HISS predicts that the fluorine-vacancy pair (FC–VC) in 4H-SiC (hk configuration on the C sublattice, M = 0 μB (q = +1) and 1 μB (q = 0), metastable geometry in the 0 charge state) (remark: it has rearranged away from the named sites) has a mass-weighted displacement ΔQ between the charge states (+1/0) of 1.32 amu^½ Å and a largest displacement of an atom between the charge states (+1/0) of 0.12 Å.

r²SCAN predicts that lanthanum replacing hafnium (LaHf) in ordered Hf0.5Zr0.5O2 (Pc, No. 7) (net magnetization 1 μB (q = 0), 0 μB (q = -1)) (remark: the same atoms are lower as another defect) has a mass-weighted displacement ΔQ between the charge states (0/-1) of 2.80 amu^½ Å and a largest displacement of an atom between the charge states (0/-1) of 0.19 Å.

DD-r2SCAN predicts that the oxygen-hydrogen pair (O_As–H_i) in GaAs (net magnetization 0 μB (q = +2), 1 μB (q = +1)) (remark: one charge is never the lowest (negative U)) has a mass-weighted displacement ΔQ between the charge states (+2/+1) of 4.48 amu^½ Å and a largest displacement of an atom between the charge states (+2/+1) of 0.83 Å.

HISS gives Si on Al's site next to a vacancy of Al in wurtzite AlN (P63mc) (net spin 3 μB at charge +1 and 2 μB at charge 0) (remark: the spin is unsure) a mass-weighted displacement ΔQ between the charge states (+1/0) of 1.08 amu^½ Å and a largest displacement of an atom between the charge states (+1/0) of 0.10 Å.

r²SCAN predicts that Ge on P's site in zinc-blende InP (F-43m) (net spin 1 μB at charge 0 and 0 μB at charge -1) has a mass-weighted displacement ΔQ between the charge states (0/-1) of 1.57 amu^½ Å and a largest displacement of an atom between the charge states (0/-1) of 0.06 Å.

DD-r2SCAN gives molybdenum replacing aluminum (MoAl) in corundum (Al2O3) (net magnetization 3 μB (q = 0), 2 μB (q = -1)) a mass-weighted displacement ΔQ between the charge states (0/-1) of 1.26 amu^½ Å and a largest displacement of an atom between the charge states (0/-1) of 0.10 Å.

HSE06 gives nitrogen replacing oxygen (NO) in cuprite (Cu2O) (net magnetization 2 μB (q = +1), 1 μB (q = 0)) a mass-weighted displacement ΔQ between the charge states (+1/0) of 2.40 amu^½ Å and a largest displacement of an atom between the charge states (+1/0) of 0.09 Å.

HISS gives cobalt replacing indium (CoIn) in bixbyite In2O3 (In site, CN = 6 (O), d_avg = 2.18 Å, M = 3 μB (q = +1), 4 μB (q = 0), metastable at q = +1) a mass-weighted displacement ΔQ between the charge states (+1/0) of 2.61 amu^½ Å and a largest displacement of an atom between the charge states (+1/0) of 0.22 Å.

r²SCAN gives technetium replacing magnesium (TcMg) in MgO (net magnetization 1 μB (q = 0), 0 μB (q = -1)) a mass-weighted displacement ΔQ between the charge states (0/-1) of 1.11 amu^½ Å and a largest displacement of an atom between the charge states (0/-1) of 0.09 Å.

HSE06 predicts that phosphorus replacing oxygen (PO) in monoclinic Ga2O3 (O site in a shell of 3 Ga, mean radius 1.91 Å, charge states 0 and -1 with net moments of 1 μB and 0 μB respectively) (remark: one charge is never the lowest (negative U)) has a mass-weighted displacement ΔQ between the charge states (0/-1) of 3.19 amu^½ Å and a largest displacement of an atom between the charge states (0/-1) of 0.25 Å.

HSE06 gives interstitial H near the Al2O3/Ge(001) interface (6.8 Å into the Ge from interface 2, lower (001) face of Ge against Al2O3, bonded to 2 Ge at charge +1 and to 1 Ge at charge -1) (remark: one site in one model; this method missed its lab check; includes rebonding) a mass-weighted displacement ΔQ between the charge states (+1/-1) of 8.5 amu^½ Å.

r²SCAN predicts that the indium-selenium pair (InSi–SeSi) in Si (net magnetization 0 μB (q = +1), 1 μB (q = 0)) has a mass-weighted displacement ΔQ between the charge states (+1/0) of 1.22 amu^½ Å and a largest displacement of an atom between the charge states (+1/0) of 0.08 Å.